I at the As position in zincblende AlAs was studied in HSE, where its shortest I–Al separation, defect charge +2 equals 2.82 Å, its displacement of I from the lattice site in charge state +2 equals 0.02 Å, its shortest I–Al separation, defect charge +1 equals 2.77 Å, its displacement of I from the lattice site in charge state +1 equals 0.14 Å, its shortest I–Al separation, defect charge 0 equals 2.77 Å and its displacement of I from the lattice site in charge state 0 equals 0.12 Å.